{"formula": "ordered Sn0.5Si0.5O2", "sg": "No. 65", "case": "(100)-plane biaxial strain: -0.8%", "xc": "DFT-LDA", "frequency of the lowest Γ-point optical mode (negative values denote imaginary frequencies) [cm^-1]": 129.9, "relative permittivity ε_r (electronic contribution, averaged over directions)": 3.992}
{"formula": "Li2IrGa", "sg": "No. 216", "xc": "optB88-vdW", "frequency of the lowest Γ-point optical mode (negative values denote imaginary frequencies) [cm^-1]": 169.2}
{"formula": "IrAg3N", "sg": "Pm-3m", "xc": "SevenNet-0 (machine-learned potential)", "frequency of the lowest Γ-point optical mode (negative values denote imaginary frequencies) [cm^-1]": 50.38}
{"formula": "ordered GaP0.5As0.5", "sg": "No. 156", "xc": "DFT (PBE)", "frequency of the lowest Γ-point optical mode (negative values denote imaginary frequencies) [cm^-1]": 53.49}